Q: What does HSE06 give for O-deficient, N-doped monoclinic Hf0.5Zr0.5O2 (P21/c), 3.12% of anion sites holding N and 1.56% of O sites empty for charge neutrality (relaxed lattice parameters and positions (zero stress), one Hf16Zr16O61N2 SQS, no configurational averaging) (remark: not checked against measurements)?
A: The shortest cell edge in the pseudocubic setting is 5.145 Å, the intermediate-length cell edge in the pseudocubic setting is 5.187 Å and the largest pseudocubic lattice parameter is 5.312 Å.

Task: estimate the PBEsol result for antipolar orthorhombic (Pbca) ZrO2 with Sc on 6.25% of the cation sites and compensating vacancies on 1.56% of the O sites (clamped to the polar phase's (111) plane at -1% biaxial strain, in its own lowest orientation, one quasi-random Zr30Sc2O63 cell) (remark: not checked against measurements).
Answer: shortest cell edge in the pseudocubic setting 5.006 Å, intermediate-length cell edge in the pseudocubic setting 5.073 Å and largest pseudocubic lattice parameter 5.218 Å

Task: estimate the LDA result for HfO2 with the monoclinic P21/c structure and 6.25% cationic substitution by Si (relaxed lattice parameters and positions (zero stress), one Hf30Si2O64 SQS, no configurational averaging) (remark: not checked against measurements).
Answer: shortest cell edge in the pseudocubic setting 5.053 Å, intermediate-length cell edge in the pseudocubic setting 5.067 Å and largest pseudocubic lattice parameter 5.260 Å

Q: What does r²SCAN give for yttrium and niobium co-doped ZrO2, monoclinic P21/c polymorph, 6.25% and 6.25% of cation sites respectively (lattice-matched to the polar phase's (001) plane under +2% biaxial strain, own minimum-energy orientation, cation disorder from a single Zr28Y2Nb2O64 SQS) (remark: not checked against measurements)?
A: The shortest cell edge in the pseudocubic setting is 5.171 Å, the intermediate-length cell edge in the pseudocubic setting is 5.182 Å and the largest pseudocubic lattice parameter is 5.398 Å.

Q: What does r²SCAN give for monoclinic (P21/c) ZrO2 with Be on 3.12% of the cation sites and compensating vacancies on 1.56% of the O sites (clamped to the polar phase's (001) plane at +2% biaxial strain, in its own lowest orientation, one quasi-random Zr31BeO63 cell) (remark: not checked against measurements)?
A: The shortest cell edge in the pseudocubic setting is 5.144 Å, the intermediate-length cell edge in the pseudocubic setting is 5.191 Å and the largest pseudocubic lattice parameter is 5.391 Å.

Task: estimate the r²SCAN+rVV10 result for P42/nmc HfO2 containing 12.5 cation% Gd, 6.25 cation% Ce and compensating vacancies on 3.12% of O sites (relaxed lattice parameters and positions (zero stress), one Hf26Gd4Ce2O62 SQS, no configurational averaging) (remark: not checked against measurements; the tetragonal cell is distorted, and is tetragonal only on average).
Answer: shortest cell edge in the pseudocubic setting 5.122 Å, intermediate-length cell edge in the pseudocubic setting 5.128 Å and largest pseudocubic lattice parameter 5.209 Å

Q: What does LDA give for dual cation-doped m-HfO2 (P21/c) with Y on 12.5% and Ge on 6.25% of cation sites and charge-compensating vacancies on 3.12% of O sites (relaxed lattice parameters and positions (zero stress), one Hf26Y4Ge2O62 SQS, no configurational averaging) (remark: not checked against measurements)?
A: The shortest cell edge in the pseudocubic setting is 5.100 Å, the intermediate-length cell edge in the pseudocubic setting is 5.139 Å and the largest pseudocubic lattice parameter is 5.216 Å.

Task: estimate the r²SCAN result for t-HfO2:Be (P42/nmc) with 3.12% Be on the cation sublattice and 1.56% charge-compensating V_O on the O sublattice (lattice-matched to the polar phase's (001) plane under 0% biaxial strain, own minimum-energy orientation, cation disorder from a single Hf31BeO63 SQS) (remark: not checked against measurements; the tetragonal cell is distorted, and is tetragonal only on average).
Answer: shortest cell edge in the pseudocubic setting 5.045 Å, intermediate-length cell edge in the pseudocubic setting 5.059 Å and largest pseudocubic lattice parameter 5.248 Å